First-principles data

slab of Ge(111) whose top-layer atoms are each capped with one H, etch step (*Ge)2GeF2 + HF(g) + HF(g) → (*Ge)GeF3 + *GeH + HF(g) (HF breaking the Ge-Ge back bond, with a second HF as the proton's relay; once the site has reacted with 1 HF), periodic slab with a lateral area of 1.25 nm² by HSE06-D3(BJ)//r2SCAN+rVV10 with a ωB97M-V cluster correction (remark: not checked against measurements) → co-adsorption energy of both molecules before reaction (negative if bound) -0.86 eV, reaction energy (from the separated reactants to the separated products) -0.12 eV, reaction energy (from the separated reactants to the adsorbed products, before desorption) -0.40 eV, desorption energy of the gaseous product 0.28 eV